Simulation summary

Formula & Space group & Case & Method & Remark & Result \\
\hline
HfZrO4 & P21 & interstitial P, an ordered alloy & DFT-HSE06 & a lower state may be missing; the host's gap may be too narrow; this method missed its lab check & transition level above valence band (+3/+1) 3.44 eV; transition level below conduction band (+3/+1) 2.30 eV; transition level above valence band (+1/-1) 3.82 eV; transition level below conduction band (+1/-1) 1.93 eV \\
bare W(110) versus methylated amorphous SiO2 (a model of SiOCH), with 2.8 Si-CH3 and 1.4 OH per nm² & - & initial uptake of tetrakis(dimethylamido)hafnium with no inhibitor, precursor at 10 Pa & transition-state theory on r2SCAN+rVV10 (no better than guessing on published processes) & this method missed its lab check on sticking probabilities; first steps on ideal surfaces, not a film's selectivity; one patch of a glass that a learned potential made; the slab may have a lower form; this approach missed its lab check on selectivity; uptake on SiOCH may be too high; uptake on W(110) may be too high & log10 of the uptake rate on W(110) over that on SiOCH (150 °C) 0.0; log10 of the uptake rate on W(110) over that on SiOCH (250 °C) 0.0; log10 of the uptake rate on W(110) over that on SiOCH (350 °C) 0.0 \\
F on O's site in amorphous InGaZnO4 of low density (4.75 g/cm³) & - & mean over sites & DFT-r2SCAN & a learned potential made the glass; not checked against measurements; the sites that gave a value needn't be typical & reaction energy of filling the O vacancy (negative if favourable) (from ½F2, charge +2 when empty and +1 when filled, Fermi level at the conduction band minimum) -4.92 eV \\
hydroxylated monoclinic ZrO2(-111), with 4.5 bridging OH per nm² & - & surface Zr atom (bonded to 6 O, and to N of the adsorbate; 1.8 Å below the adsorbate-free surface's top heavy atom; one of 2 alike) beside reacted benzotriazole (split into C6H4N3 (on Zr) and H (on O)), coverage 0.75 per nm² & r2SCAN ΔSCF on r2SCAN+rVV10 geometries & its lab check passed, but had no case like this; its calibration, in a metal, may not carry over; other products may be lower; less sure for a transition metal in a compound & core-level Zr 3d5/2 binding energy (from the vacuum level of the adsorbate-free surface, calibrated to one measured line) 186.12 eV \\
amorphous In-Ga-Zn-O (In:Ga:Zn = 4:2:3) & - & O atom (bonded to 2 In and 2 Zn; 3.91 Å from the defect) at an O vacancy holding one H (charge -1; as H on metal; the missing O was bonded to 2 In and 2 Ga; nearest metals In at 1.5 Å, Zn at 1.7 Å, In at 2.3 Å, Ga at 2.8 Å and Ga at 3.7 Å) & HSE06 on r2SCAN geometries & such values missed their lab check; a learned potential made the glass; metals trap two of the electrons, and in HSE06 such forms are almost never as stable as charge +1 & quadrupole coupling C_Q of ¹⁷O 2.74 MHz \\
amorphous In-Zn oxide (In:Zn = 5:1) & - & O atom (bonded to 3 In; 2.67 Å from the defect) at interstitial H (charge -1; as H on metal; nearest metals In at 1.9 Å, In at 2.0 Å, In at 2.2 Å, In at 3.2 Å and Zn at 3.3 Å) & DFT-r2SCAN & not checked against measurements; a learned potential made the glass; usually not the lowest form at this charge; without the cell's charged background, about 0.2 eV higher per unit of positive charge; with the core hole its sign may differ & initial-state O 1s binding-energy shift (relative to its element's mean in the defect-free film) -0.15 eV; initial-state O 1s binding-energy shift (relative to the same atom without the defect) -0.19 eV \\
aniline adsorbed on amorphous SiO2 with 4.1 OH per nm² & - & adsorbed as the whole molecule, 0.69 per square nanometre & rev-vdW-DF2//r2SCAN+rVV10 & the same calculation in r2SCAN+rVV10 missed its lab check; one small patch, and a learned potential made the glass; the surface is metastable, as it has a lower form & adsorption energy (negative if bound) -1.03 eV \\
Pt at the Σ5 symmetric tilt grain boundary with [001] tilt axis and (310) GB plane in bcc Mo & - & one segregated atom for every 0.78 nm² of boundary & RPBE & the same calculation in r2SCAN missed its lab check & segregation energy from a substitutional site in bulk Mo (negative if bound) (most stable site) -0.87 eV \\
wurtzite ZnO & - & $\mathrm{P_{O}}$ defect, zero charge, 1 unpaired e⁻, directional avg. & PBEsol (partly with r2SCAN force constants) + T-matrix and Boltzmann transport & the same calculation in r2SCAN missed its lab check; leaves out scattering by the defect's spin or reorientation; the change in the bonds probably reaches beyond the atoms calculated; sensitive to a small gap between the defect's levels & lattice thermal conductivity at 300 K (1e17 defects/cm³) 46.3 W/(m K); lattice thermal conductivity at 300 K (1e18 defects/cm³) 45.9 W/(m K); lattice thermal conductivity at 300 K (1e19 defects/cm³) 42.1 W/(m K); lattice thermal conductivity at 300 K (1e20 defects/cm³) 28.1 W/(m K); lattice thermal conductivity at 300 K (1e21 defects/cm³) 10.9 W/(m K) \\
PdP$_{3}$ & Im$\bar{3}$ & - & rev-vdW-DF2 & - & volume 17.2 Å³/atom \\
amorphous Al$_{2}$O$_{3}$ with 7.2 OH/nm² & - & reaction SiH2Cl2 → SiH2Cl* + Cl*, cell footprint 1.11 nm², gas pressure set to 10 Pa & transition-state theory on HSE06-D3(BJ)//r2SCAN+rVV10 & r2SCAN+rVV10 missed its lab check on sticking probabilities; a product has no bond to the surface, and might desorb; includes a surface proton's move; one patch of a glass that a learned potential made; other bonds change too; the product can fall back, so it assumes a further step that takes 1 s; the slab has a lower form; with estimated vibrations & log10 of the net rate per site in s⁻¹, ignoring competing reactions (150 °C) -1.4; log10 of the net rate per site in s⁻¹, ignoring competing reactions (250 °C) -3.6; log10 of the net rate per site in s⁻¹, ignoring competing reactions (350 °C) -5.2; log10 of the net rate per site in s⁻¹, ignoring competing reactions (450 °C) -6.4 \\
clean C54 TiSi$_{2}$(001) surface & - & surface Ti atom (bonded to H and 7 Si, and to C and Al of the adsorbate; 0.1 Å above the adsorbate-free surface's top heavy atom) beside intact adsorbed AlMe2Cl, 0.64 nm⁻² coverage & r2SCAN+rVV10 & the thin slab distorts; the surface is metastable, as it has a lower form; at best metastable, as a reacted form is lower & bond length Ti-H 2.15 Å; shortest bond length Ti-Si 2.57 Å; longest bond length Ti-Si 2.91 Å; bond length Ti-C (to the adsorbate) 2.48 Å; bond length Ti-Al (to the adsorbate) 2.95 Å \\
gas-phase ligand exchange Ni(CH2CHCH2)Cp + AlH3 → NiH(CH2CHCH2) + AlH2Cp & - & - & r2SCAN-D4//ωB97X-D3(BJ) & not checked against measurements & transition-state enthalpy at 298 K (relative to the separated reactants, singlet path, step 1 of 2) -19.7 kJ/mol \\
diamond cubic Si & Fd-3m & vanadium (V, which isn't a vacancy) on Si's site, net spin 1 μB at charge 0 and 2 μB at charge -1 & DFT-HSE06 & the spin is unsure; such energies were too low in their lab check & vertical emission energy if radiative (electron capture at charge 0) 0.89 eV; vertical photoionization energy (electron release from charge -1) 0.96 eV; vertical emission energy if radiative (hole capture at charge -1) 0.18 eV; vertical photoionization energy (hole release from charge 0) 0.25 eV \\
an isolated pair of neutral Nb and I atoms & - & lowest electronic state found, the interaction energy over the bare nuclei's repulsion & scalar-relativistic r2SCAN & not checked against measurements & screening function (0.8 Å apart) 0.0160; screening function (0.9 Å apart) 0.0115; screening function (1 Å apart) 0.00846; screening function (1.1 Å apart) 0.00628; screening function (1.2 Å apart) 0.00466; screening function (1.3 Å apart) 0.00346 \\
gas-phase reaction Al(hmds)3 → Al(hmds)2 + hmds & - & hmds: bis(trimethylsilyl)amido & ωB97M(2)//PBE0-D3(BJ) & not checked against measurements & bond dissociation enthalpy at 298 K 473.6 kJ/mol \\
F_O in amorphous Ga-Zn oxide (Ga:Zn = 1:2) & - & O site originally coordinated by two Ga (1.86, 1.87 Å) and one Zn (2.00 Å), Fermi level at the CBM, referenced to ½F$_{2}$ and ½O$_{2}$ & DFT-HSE06 & a learned potential made the glass; not checked against measurements; one site in one model & formation energy (charge +1) -0.17 eV \\
gas-phase reaction Nb(CH3)3Cl2 → Nb(CH2)(CH3)Cl2 + CH4 & - & - & CCSD(T)//PBE0-D3(BJ) & not checked against measurements & reaction enthalpy at 298 K 21.1 kJ/mol \\
Gd-doped m-HfO$_{2}$ (P21/c), 6.25 cat% Gd, with 1.56% compensating O vacancies & - & in-plane cell vectors of the polar phase's (001) plane scaled by -3% biaxial strain, own orientation of lowest energy, one special quasi-random Hf$_{30}$Gd$_{2}$O$_{63}$ cell & DFT-PBEsol & not checked against measurements & shortest edge of the pseudocubic cell 4.885 Å; middle edge of the pseudocubic cell 5.090 Å; longest edge of the pseudocubic cell 5.430 Å \\
H$_{2}$SO$_{4}$-facilitated water attack on cluster-modeled SiO$_{2}$ (SiF$_{3}$-OSiH$_{3}$) with Si-O bond rupture in an aqueous medium & - & 1 M pre-complexed etchant, +3 explicit H2O, associative route & LC-ωPBE-D3(BJ)/SMD//B3LYP-D4 & this method missed its lab check; in ωB97M-V/SMD it lies below a neighboring minimum, so is no barrier from that side & Gibbs energy of the second transition state relative to the separated reactants (H transfer, 25 °C) 29.3 kJ/mol \\
amorphous In-Zn oxide (In:Zn = 2:1) & - & In atom (bonded to 6 O; 3.56 Å from the defect) at an O vacancy (charge 0; the missing O was bonded to 3 In; nearest metals In at 1.6 Å, In at 2.0 Å, In at 2.3 Å, In at 3.6 Å and In at 3.6 Å) & HSE06 on r2SCAN geometries & such values missed their lab check, which had only other elements; a learned potential made the glass; it may ionize in a larger cell & quadrupole coupling C_Q of ¹¹⁵In -341 MHz \\
amorphous In-Ga-Zn-O (In:Ga:Zn = 1:1:4) & - & O atom (bonded to 4 Zn; 3.38 Å from the defect) at an O vacancy (charge 0; the missing O was bonded to 1 Ga and 2 Zn; nearest metals Ga at 1.5 Å, Zn at 1.7 Å, Zn at 1.7 Å, Zn at 3.4 Å and Zn at 3.4 Å) & HSE06 on r2SCAN geometries & such values missed their lab check; a learned potential made the glass & quadrupole coupling C_Q of ¹⁷O -2.30 MHz \\
an adlayer of OH on Mo/N-terminated β-Mo2N(001) & - & 1.08 nm² cell & optB88-vdW//rev-vdW-DF2 & not checked against measurements & mean formation energy per adsorbate (0.9 per nm², against H2O(g) and H2(g)) -1.07 eV; mean formation energy per adsorbate (3.7 per nm², against H2O(g) and H2(g)) -1.28 eV; mean formation energy per adsorbate (5.6 per nm², against H2O(g) and H2(g)) -1.26 eV; mean formation energy per adsorbate (7.4 per nm², against H2O(g) and H2(g)) -1.24 eV; mean formation energy per adsorbate (9.3 per nm², against H2O(g) and H2(g)) -1.23 eV; mean formation energy per adsorbate (11.1 per nm², against H2O(g) and H2(g)) -1.18 eV \\
clean Ru(0001) & - & methoxo(methyl)bis(methylcyclopentadienyl)hafnium adsorbed on a full inhibitor layer of acetic acid (bound by AcOH → C2H3O2* + ½ H2; 7.6 per nm²), cell footprint 1.57 nm², gas pressure set to 10 Pa & transition-state theory on rev-vdW-DF2//r2SCAN+rVV10 & not checked against measurements; with estimated vibrations & log10 of the equilibrium fractional coverage by the intact molecule, ignoring reactions (250 °C) -11.0 \\
wurtzite AlN & P6$_{3}$mc & $\mathrm{V_{N}}$–$\mathrm{S_{N}}$ center, charge 0, atom: N with 4 Al at 1.84 to 1.90 Å, 3.2 Å from the defect & HSE06 ΔSCF on r2SCAN geometries & such values missed their lab check & core-level N 1s binding-energy shift (relative to the perfect crystal) -0.52 eV \\
aqueous equilibrium [HfF6]²⁻ + F⁻ ⇌ [HfF7]³⁻ & - & - & ωB97M-V/SMD//B3LYP-D4 with 12 explicit outer waters & this method missed its lab check; the method's mean absolute error on like measurements is 1.8 log units & log10 of the binding constant at 25 °C -2.8; standard Gibbs energy of reaction at 25 °C 15.8 kJ/mol \\
H$_{2}$ on O/Rh(111) at an O precoverage of 9.9 atoms/nm² & - & surface cell area 1.01 nm² & RPBE//rev-vdW-DF2 & the same calculation in rev-vdW-DF2 missed its lab check on clean surfaces; it may split as it lands; the search may have missed a lower arrangement of the layer; it binds differently on the clean surface & change in adsorption energy from the clean surface (positive if weaker) 0.24 eV \\
non-crystalline Si$_{3}$N$_{4}$ with 4.3 surface NH$_{2}$ and 4.3 surface NH per square nanometer & - & MoCl5 adsorbed, 1.16 nm² supercell & HSE06-D3(BJ)//r2SCAN+rVV10 & not checked against measurements; includes a surface proton's move; one patch of a glass that a learned potential made; the slab has a lower form & molecular adsorption energy (negative if bound) -2.83 eV \\
gaseous Mg(OH)(OEt) & - & name: ethoxo(hydroxo)magnesium & B2GP-PLYP-D3(BJ)//ωB97X-D3(BJ) & not checked against measurements & vertical ionization energy 9.64 eV; adiabatic ionization energy 9.14 eV; adiabatic electron affinity 0.32 eV; anion vertical detachment energy 1.09 eV \\
single Y atom on freestanding monolayer h-BN with a tetravacancy (one B and its three nearest neighbours missing) & - & - & r2SCAN+rVV10 & not checked against measurements; leaving the opening costs more & barrier to pass through the sheet from where it lands 0.06 eV \\
WO3 & P21/c & Ru on W's site & r2SCAN with HSE06 band edges & a lower state may be missing; a further charge may be stable & lowest stable charge -4 e \\
aqueous-phase [Pd(C$_{2}$O$_{4}$)(H$_{2}$O)$_{2}$] & - & square planar, singlet, ligand bound by 2 carboxyl O; ligand, in any protonation state: oxalate & B3LYP-D4/C-PCM with no outer waters & - & highest harmonic wavenumber 3783 cm-1 \\